Calculated properties

CCSD(T)//ωB97X-D3(BJ) run on the gas-phase protolysis Rh(NH2)2Cl + NH3 → Rh(NH2)3 + HCl (remark: the same calculation in ωB97M-V missed its lab check on transition metals' reaction enthalpies) finished: enthalpy change from reactants to products at 298 K = 53.4 kJ mol⁻¹
r²SCAN run on amorphous In-Zn-O with In:Zn = 1:5, O atom (bonded to 2 In and 1 Zn; 3.34 Å from the defect) at two interstitial H from a split H2 (charge 0; as one H on metal and a hydroxyl; the metals nearest to either H are Zn at 1.7 Å, Zn at 1.7 Å, Zn at 2.3 Å, Zn at 2.4 Å and Zn at 2.6 Å) (remark: not checked against measurements; a learned potential made the glass; with the core hole its sign may differ) finished: initial-state O 1s core-level shift (CLS) from the mean O binding energy in the defect-free film = -0.19 eV, change in the atom's initial-state O 1s binding energy on introducing the defect = 0.09 eV
r2SCAN+rVV10//rev-vdW-DF2 run on F adatom on the Al-terminated (10-11) surface of Ni2Al3 (remark: the same calculation in rev-vdW-DF2 missed its lab check) finished: Ead (negative = bound) = -5.90 eV, formation energy referenced to gas-phase HF and H2 = -2.23 eV
DD-r2SCAN run on alpha-alumina (R-3c), Al-site In, net spin 1 μB at charge +1 and 0 μB at charge 0 (remark: from an extrapolated curve; such values missed their lab check) finished: lattice relaxation energy in charge state +1, starting from the relaxed structure of charge state 0 = 1.31 eV, mean number of phonons emitted (Huang–Rhys factor) on relaxing in charge state +1 from the charge 0 geometry = 21
r2SCAN ΔSCF on r2SCAN+rVV10 geometries run on bare monoclinic-phase HfO2 (001) substrate, C atom (bonded to 3 H and In; one of 2 alike) of intact adsorbed InMe3, coverage 0.95 per nm² (remark: not checked against measurements; the surface is metastable, as it has a lower form) finished: C 1s binding energy shift with respect to C bound to 3 H and one In in gaseous trimethylindium = -0.03 eV, C 1s ΔEi, initial-state part, relative to C bonded to 3 H and In in gaseous TMIn = 0.95 eV, ΔBE_FS(C 1s) vs. C bonded to 3 H and In in gas-phase In(CH3)3 = -0.98 eV
r²SCAN run on rhombohedral perovskite lanthanum aluminate, O vacancy next to Al-site Mg, charge +1, atom: O with 1 Al at 1.83 Å, 1 Mg at 1.90 Å and 4 La at 2.51 to 2.86 Å, 1.9 Å from the defect finished: net Bader charge on O in the ground state = -1.52 e, Bader charge difference Δq of O (defective minus pristine crystal) = 0.03 e
r2SCAN ΔSCF on r2SCAN+rVV10 geometries run on clean rutile SnO2(110), C atom (in C5H7O2; bonded to 3 H and C; one of 2 alike) of reacted acetylacetone (enol) (split into C5H7O2 (on Sn) and H (on O)), coverage 0.78 per nm² (remark: its lab check passed, but had no case like this; other products may be lower) finished: C 1s BE (vs. E_vac of the adsorbate-free surface, one-point calibration to experiment) = 290.84 eV
RPBE on rescaled r2SCAN geometries run on TaN (Fm-3m), free-standing 0.78 nm thick (110) film, 5 atomic layers finished: largest local magnetic moment on any atom = 0.18 μ_B, min. on-site moment μ_min (negative if antiparallel to μ_max) = -0.01 μ_B, net magnetic moment per 10-atom cell (sum of atomic moments) = 0.37 μ_B
r²SCAN run on an extra Rh atom in amorphous LaAlO3, charge +2, mean over cells' lowest sites (remark: a learned potential made the glass) finished: Bader charge of Rh = 0.90 e, net spin moment = 1 μ_B
LAK on r2SCAN geometries run on amorphous In-Zn-O with In:Zn = 2:1, O atom (bonded to 2 In and 2 Zn; 2.78 Å from the defect) at an O vacancy with one H 3.3 Å away (charge -1; as H on metal; the missing O was bonded to 3 In and 1 Zn; the metals nearest to the vacant site are In at 1.8 Å, In at 1.9 Å, In at 2.0 Å, In at 3.4 Å and In at 3.5 Å) (remark: such values missed their lab check; a learned potential made the glass; metals trap two of the electrons, and in HSE06 such forms are almost never as stable as charge +1) finished: ¹⁷O quadrupolar coupling constant C_Q = -2.18 MHz
r2SCAN+rVV10 run on bare Al(111), band of the umbrella of CH3 bonded to N (mixed with the antisymmetric deformation of CH3 bonded to N; 9 modes per cell) at the reacting site after the step Hf(NMe2)4 → Hf(NMe2)3* + NMe2*, 1.1 nm² cell (remark: the product may have lower forms) finished: contrib. of named motion to band = 79 %
r2SCAN molecular dynamics run on β-Si3N4 (10-10), starting from the bare surface, with 3 O in place of 2 N at 0.8 per nm², recoil ejection of Si from the surface, kick along the outward normal to the Si atom, which has 3 Si-N and 1 Si-O bonds to the surface and lies 2.20 Å below the highest atom, 1.32 nm² cell at 0 K (remark: not checked against measurements) finished: threshold recoil energy = 21.7 eV, threshold recoil energy / frozen-atom removal energy = 1.29
r²SCAN run on cubic HfN (hafnium nitride) (Fm-3m), in shear on (111) along [11-2], other stresses relaxed finished: strain perpendicular to the slip plane at a shear strain of 1.4% = 0.0 %, strain perpendicular to the slip plane at a shear strain of 3.5% = 0.1 %, strain perpendicular to the slip plane at a shear strain of 7% = 0.5 %, strain perpendicular to the slip plane at a shear strain of 10.5% = 1.1 %, strain perpendicular to the slip plane at a shear strain of 14% = 1.9 %, strain perpendicular to the slip plane at a shear strain of 17.5% = 2.9 %
DD-r2SCAN run on MgO (Fm-3m), N on O's site next to Na on Mg's site, in its lowest form at each charge (remark: not checked against measurements) finished: trap level Et − Ev (+3/0) = 1.58 eV, pressure coefficient of ε(+3/0) − EV = -33 meV/GPa, d[EC − ε(+3/0)]/dP = 98 meV/GPa
DD-PBE0 on HSE06 geometries run on zircon-type ZrSiO4, Si-site Al, charge +1, spin 1, about C2 symmetry, nucleus: Al with 4 O at 1.68 to 1.79 Å, part of the defect, 1.79 Å from the atom with the most spin (remark: a lower, rearranged state exists; the isotropic part lacks core polarization) finished: ²⁷Al isotropic hyperfine coupling constant = -22.5 MHz, ²⁷Al anisotropic hyperfine constant b (A∥ = a + 2b) = 0.82 MHz
LAK on r2SCAN geometries run on In2O3 with an amorphous structure, O atom (neighbours In at 2.07 Å (which has 4 O), In at 2.11 Å (5 O), In at 2.14 Å (5 O); 2.1 Å from the defect) at an O vacancy (charge +2; the missing O was bonded to 4 In; nearest metals In at 2.2 Å, In at 2.6 Å, In at 2.7 Å, In at 2.8 Å and In at 3.6 Å) (remark: such values missed their lab check; a learned potential made the glass; includes a lasting rearrangement of the glass) finished: ¹⁷O quadrupolar coupling constant C_Q = 5.48 MHz, electric field gradient asymmetry parameter = 0.09
RPBE run on trivalent Ge center back-bonded to two Ge atoms and one O atom near the Ge(001)/SiO2 interface, 0.6 Å into the Ge from interface 1, total charge 0, reaction: Ge• + HF → Ge-F + H (remark: one path at one site in one model; not checked against measurements) finished: ΔE(∞), reactants and products each at infinite separation = 1.48 eV
rev-vdW-DF2 run on amorphous Si2N2O with 1.7 NH2, 3.4 OH and 3.4 NH per nm², band of the O-H stretch of OH bonded to Si (one mode per cell), 1.2 nm² cell (remark: such values missed their lab check in r2SCAN+rVV10; one small patch, and a learned potential made the glass) finished: harmonic frequency = 3668 1/cm
r2SCAN on r2SCAN+rVV10 geometries run on Zr-doped 2H-MoS2 (P63/mmc, 12.5% of Mo sites substituted, 2.3×10²¹ cm⁻³), bulk layered crystal, periodic array of neutral dopants, at the undoped r2SCAN+rVV10 lattice, no spin-orbit coupling (remark: not checked against measurements) finished: penetration of the Fermi level into the valence band of the impurity-free host with as many holes in a uniform negative background = 0.872 eV
BEEF-vdW on rev-vdW-DF2 geometries run on bare Co(0001) substrate, ordered monolayer of the sulfonic acid C10H5F17O3S (R-SO3H → RSO3* + ½ H2, R = 1H,1H,2H,2H-perfluorodecyl), 3.17 molecules per nm², 1 per cell (remark: not checked against measurements; uncertain by about 0.2 μB) finished: adsorption-induced change in the spin magnetic moment of the ferromagnetic slab = 0.0 μB per molecule
r2SCAN-D4/SMD//B3LYP-D4 with no outer waters run on the aqueous conversion of [Sr(C4H5O6)(H2O)7]⁺ (dodecahedral, singlet, ligand bound by 1 carboxyl O, protonated at alcohol O ×2 and carboxyl O) to [Sr(C4H5O6)(H2O)6]⁺ (capped square antiprismatic, singlet, ligand bound by 2 alcohol OH and 1 carboxyl O, protonated at carboxyl O and coordinated alcohol O ×2), balanced by liquid water; ligand, in any protonation state: L-tartrate (remark: not checked against measurements) finished: change in standard Gibbs free energy at 25 °C = 15.5 kJ mol⁻¹
LAK on r2SCAN geometries run on amorphous mixed oxide of indium, gallium and zinc in the atomic proportions 4:2:3, In atom (bonded to 6 O; 3.75 Å from the defect) at interstitial H (charge +1; as a hydroxyl; nearest metals In at 2.6 Å, In at 2.7 Å, In at 2.8 Å, In at 2.9 Å and Ga at 3.1 Å) (remark: such values missed their lab check, which had only other elements; a learned potential made the glass) finished: indium-115 quadrupolar coupling C_Q = 218 MHz
RPBE ΔSCF on r2SCAN+rVV10 geometries run on adsorbate-free Pt(111), Si atom (in SiH; bonded to H, and to 3 Pt of the surface; one of 2 alike) of reacted Si2H6 (split into 2 × SiH (on Pt) and 4 × H (on Pt)), coverage 0.94 per nm² (remark: not checked against measurements; other products may be lower) finished: vacuum-referenced Si 2p3/2 binding-energy shift (work function of the adsorbate-free surface added) vs. gas-phase Si2H6 (Si bonded to 3 H and Si) = -1.32 eV
r²SCAN run on amorphous In-Zn-O with In:Zn = 5:1, H atom (neighbours In at 2.02 Å (which has 5 O), In at 2.13 Å (4 O), In at 2.40 Å (5 O); nearest O at 2.56 and 2.69 Å) at an O vacancy holding one H (charge +1; as H on metal; the missing O was bonded to 4 In; nearest metals In at 2.1 Å, In at 2.2 Å, In at 2.2 Å, In at 2.4 Å and In at 3.8 Å) (remark: such values missed their lab check, which had only other elements; a learned potential made the glass; includes a lasting rearrangement of the glass) finished: ²H quadrupole coupling constant C_Q = 0.034 MHz, electric field gradient asymmetry parameter = 0.08